rSCAN predicts that tetragonal Au2AsPO8 in P-4, no. 81 (remark: doubtful) has an effective mass of electrons of 5.99 m0.
r2SCAN predicts that the (110) surface of Ta5WRu4 in P4/mmm (9.0 Å film) has a near-Fermi-level density of states (DOS, window half-width ≈ 0.2 eV) of 0.613 states/eV per atom.
r2SCAN gives cadmium at the silver position in tetragonal Rb5AgO2Te in P4/mmm, no. 123 (1 of 4 replaced) a lattice parameter along the a axis of 5.678 Å, a unit-cell parameter c of 9.657 Å, an average bond length at the dopant site (2 nearest neighbors) of 1.995 Å and a per-atom volume change ΔV/V0 of 1.341 %.
optPBE-vdW predicts that the (110) surface of tetragonal Zr4Zn3Al intermetallic in P4/mmm, no. 123 (film 4.3 angstroms in thickness) has a vacuum work function of 3.72 eV.
PBEsol gives the (010) surface of orthorhombic Y2PtSi (yttrium platinum silicide) in Amm2, no. 38 (film 5.9 angstroms in thickness) a surface energy per unit area of 1.50 J/m2.
r2SCAN predicts that the (110) surface of cubic MoMnIrSi (molybdenum manganese iridium silicide) in F-43m, no. 216 (film 8.4 angstroms in thickness) (remark: doubtful) has a near-Fermi-level density of states (DOS, window half-width ≈ 0.2 eV) of 0.531 states/eV per atom, a spin polarisation near the Fermi level of 22.23 % and a max. atomic spin moment ms of 3.691 μ_B.
r²SCAN+D3(BJ)-ATM gives the (010) surface of monoclinic HfVO4 (hafnium vanadium oxide) in P2/c, no. 13 (film 5.1 angstroms in thickness) an ionization energy of 5.52 eV.
r²SCAN+SOC predicts that In substituting for Y in YB6 in Pm-3m (1 in 8) has a near-Fermi-level density of states (DOS, window half-width ≈ 0.4 eV) of 0.106 states/eV per atom.
vdW-DF3-opt1 gives chlorine at the sulfur position in beta-mercuric sulfide (1 of 16 replaced) (remark: doubtful) an energy of substitution of -0.45 eV.
r²SCAN+rVV10 gives the (11-20) surface of rhombohedral TiCoAl2 intermetallic in R-3m, no. 166 (film 5.5 angstroms in thickness) (remark: doubtful: it includes the strain energy of another functional's geometry) a surface energy per unit area of 1.73 J/m2.
HSE06 gives orthorhombic IrSbS in Pca21, no. 29 a calculated smallest direct gap of 2.358 eV.
r2SCAN gives germanium at the carbon position in trigonal Nb2C (niobium subcarbide) in P-3m1, no. 164 (1 of 9 replaced) an energy of substitution of 4.02 eV.
SevenNet-l3i5 (machine-learned potential) predicts that rhombohedral Ba2AuN (barium gold nitride) in R3m, no. 160 has an average volume per atom of 29.5 Å3/atom.
PBEsol predicts that monoclinic ordered AlTa0.5Nb0.5O4 in Cm, no. 8 has an average volume per atom of 11.8 Å3/atom.
PET-OMat-S (machine-learned potential) predicts that monoclinic Al4Co intermetallic in C2/m, no. 12 has an average volume per atom of 15.0 Å3/atom.
r2SCAN gives cubic MgNi2Al intermetallic in Fm-3m, no. 225 a near-Fermi-level density of states (DOS, window half-width ≈ 0.4 eV) of 0.547 states/eV per atom.